Simulation summary

Task: estimate the DFT (r2SCAN) result for A-type Pr₂O₃ [P3̄m1].
Answer: avg. Bader vol. (Pr) 17.6 Å3 and avg. Bader vol. (O) 14.9 Å3

Q: What does r²SCAN+rVV10 give for CsGaBr₄ [Pnma]?
A: The electron effective mass m_e* along the b direction is 0.37 m_e, the m_e*[001] is 0.62 m_e and the electron effective mass along the a axis is 1.5 m_e.

Task: estimate the hybrid DFT (HSE06) result for Ce₂Br₂Cl₃ [C2/m].
Answer: highest Ce on-site moment magnitude within atom-centered spheres 1.28 μ_B

Task: estimate the DFT (r2SCAN) result for the 193Ir Mössbauer spectrum of Na2SrIrO4 [I-4m2].
Answer: Ir IS vs. Ir metal 1.96 mm/s

Task: estimate the DFT (r2SCAN) result for MgPt3Cu2 [Cmmm].
Answer: mean net atomic charge of Mg from Bader analysis 1.63 e, mean net atomic charge of Pt from Bader analysis -0.77 e and mean net atomic charge of Cu from Bader analysis 0.34 e

Task: estimate the DFT (r2SCAN) result for CrMn₂InN [P4/mmm].
Answer: mean imaginary dielectric constant ε₂ due to interband transitions at wavelengths of 800 to 2500 nm 27

Q: What does DFT (r2SCAN) give for Y₂ZrNi₂ [Immm]?
A: The mean net atomic charge of Y from Bader analysis is 1.45 e, the mean net atomic charge of Zr from Bader analysis is 0.48 e and the mean net atomic charge of Ni from Bader analysis is -1.69 e.

Q: What does r²SCAN+rVV10 give for C16H6N4O4 [P21]?
A: The nearest-neighbour C–H distance is 1.08 Å, the nearest-neighbour C–N distance is 1.16 Å, the nearest-neighbour O–N distance is 1.22 Å and the d_NN(C–C) is 1.36 Å.

Q: What does r²SCAN+rVV10 give for C₂₄H₂₆N₄O₄ [P1̄]?
A: The per-atom electron population of the occupied C(2p) states is 2.7, the occupied C 2p band center relative to the valence band maximum is -4.97 eV, the per-atom electron population of the occupied H(1s) states is 0.7, the occupied H 1s band center relative to the valence band maximum is -5.21 eV, the per-atom electron population of the occupied O(2p) states is 4.1 and the occupied O 2p band center relative to the valence band maximum is -5.52 eV.

Task: estimate the DFT (r2SCAN) result for SrCu₂SbAs [P4/nmm].
Answer: absorption cross section per particle volume (C_abs/V) for a small sphere immersed in water, 400 to 700 nm 15 μm²/μm³ and absorption cross section per particle volume (C_abs/V) for a small sphere immersed in water, 700 to 1350 nm 11 μm²/μm³

Q: What does DFT (r2SCAN) give for Mg₃Rh₂PdSn₃ [P6̄2m]?
A: The DOS at E_F with SOC is 0.21 per eV per atom.

Task: estimate the hybrid DFT (HSE06) result for Cs₃HoNb₂O₈ [P3̄m1] (remark: 4f levels left out).
Answer: theoretical minimum vertical gap between the valence and conduction bands 6.13 eV

Task: estimate the r²SCAN+U+rVV10 result for C₂₀H₂₈MnNa₂O₂₆ [C2/m].
Answer: EFG V_zz (Na) 0.88 ×10²¹ V/m², asymmetry parameter of the electric field gradient at Na 0.51, magnitude of the Na quadrupole coupling constant 2.21 MHz, Na NQR frequency ν_NQR (highest line) 1.15 MHz, EFG V_zz (Mn) -1.42 ×10²¹ V/m² and asymmetry parameter of the electric field gradient at Mn 0.61

Task: estimate the DFT (r2SCAN) result for Y3As2S [Immm].
Answer: orbital-resolved DOS at E_F for Y 4d (eV⁻¹ per Y atom) 0.40, orbital-resolved DOS at E_F for As 4s (eV⁻¹ per As atom) 0.002, orbital-resolved DOS at E_F for As 4p (eV⁻¹ per As atom) 0.078 and orbital-resolved DOS at E_F for S 3p (eV⁻¹ per S atom) 0.049

Q: What does r²SCAN+U give for Ba₃CrNp₂O₉ [Cm]?
A: The Cr-site μ_spin magnitude (incl. SOC) is 2.43 μ_B.

Q: What does DFT (r2SCAN) give for TaRhAuZn [P4mm]?
A: The orbital-resolved DOS at E_F for Ta 5d (eV⁻¹ per Ta atom) is 0.90, the orbital-resolved DOS at E_F for Rh 4d (eV⁻¹ per Rh atom) is 0.25, the orbital-resolved DOS at E_F for Au 5d (eV⁻¹ per Au atom) is 0.10 and the orbital-resolved DOS at E_F for Zn 3d (eV⁻¹ per Zn atom) is 0.008.

Task: estimate the DFT (r2SCAN) result for Hf₂Co₇ [Fmmm].
Answer: mean net atomic charge of Hf from Bader analysis 1.59 e and mean net atomic charge of Co from Bader analysis -0.45 e

Task: estimate the r²SCAN+rVV10 result for Cs₂YGaI₆ [Fm3̄m].
Answer: per-atom electron population of the occupied I(5p) states 5.4 and occupied I 5p band center relative to the valence band maximum -1.96 eV

Task: estimate the r²SCAN+rVV10 result for AgPb₂US₅ [Cmc2₁].
Answer: cell volume per atom 24.6 Å³ per atom

Task: estimate the DFT (r2SCAN) result for C15 CaNi₂.
Answer: log-log slope of magnetic moment versus volume 4.30 and bulk modulus (K) 99.9 GPa

Task: estimate the DFT (r2SCAN) result for BaSr₃Al₈ [R3m].
Answer: second-order elastic constant C11 99.9 GPa, second-order elastic constant C12 24.5 GPa, second-order elastic constant C13 23.7 GPa, second-order elastic constant C33 99.9 GPa, second-order elastic constant C44 36.5 GPa and second-order elastic constant C14 -1.2 GPa

Q: What does DFT (r2SCAN) give for LiThPdIn [F4̄3m]?
A: The theoretical smallest direct gap including spin–orbit coupling (SOC) is 0.22 eV.

Task: estimate the DFT (r2SCAN) result for La₂Fe₃Ni [R3̄m].
Answer: net magnetic moment μ 0.00 μ_B/atom

Task: estimate the r²SCAN+U shifted to the HSE06 gap result for SrCa₃Mn₂O₈ [P4mm].
Answer: long-wavelength limit of the optical refractive index n_∞ 2.20, ε_∞ 4.84, n at 589 nm 2.32, long-wavelength refractive-index anisotropy 0.023, birefringence (λ = 589 nm) 0.008 and direct optical absorption onset E_onset at 1 μm⁻¹ 2.75 eV